DFT results

1. CsKMgSe2 (cesium potassium magnesium selenide) in No. 115: DFT (r2SCAN) volume 34.3 A^3/atom
2. LiBiO3 (lithium bismuth oxide) in No. 148: DFT (PBEsol) directional harmonic mean hole mass ⟨1/mh*⟩⁻¹ 3.700 m₀
3. YSc2InN4 (yttrium scandium indium nitride) in No. 123: DFT (PBE) ΔEf -1.24 eV atom⁻¹
4. hexagonal Gd2O3 in P-3m1, +2% biaxial strain in the (0001) plane: DFT (PBEsol) unit-cell edge length a 3.780 Å, c-axis length 5.697 Å, mass per unit volume 8.541 g/cc, average distance from each atom to its closest neighbor 2.328 Å, minimum distance from O to its nearest neighbors 2.260 Å, longest O–neighbour distance in the first coordination sphere 2.597 Å; vs experiment: unstrained Gd2O3 (Ia-3): density = 7.6 g/cm³ (X-ray density)